First-principles data

Calculations on TaF₅ adsorbed on the α-cristobalite SiO₂ (101) surface with 2.4 OSiMe3 nm⁻² and 2.4 OH nm⁻² (coverage 0.61 × 10¹⁴ cm⁻², molecular state) with rev-vdW-DF2//r2SCAN+rVV10 (remark: not checked against measurements; distant slab atoms move, so it may depend on the cell's size; one of several forms of this termination; counts from the monomer, though the vapour can be largely dimers) yield an E_ad (negative values indicate attraction to the surface) of -0.94 eV.